formula; symmetry; functional; remark; result; measured
zinc-blende GaAs; -; GGA-PBEsol; -; "Hill-averaged Poisson ratio 0.242; polycrystalline longitudinal elastic wave velocity vl 4.889 km/s; vt (polycrystal) 2.853 km/s; Debye temperature from elastic constants 332.6 K"; Poisson's ratio 0.29 (sphalerite), longitudinal speed of sound 5.09 km/s (298 K), transverse speed of sound 3.35 km/s (300 K), Debye temperature 360 K (zinc blende, calorimetric)
hexagonal BN; P-6m2, #187; optB88-vdW; doubtful: the k-points may have missed a band edge, or a crossing of bands; electron band mass 0.81 m₀; -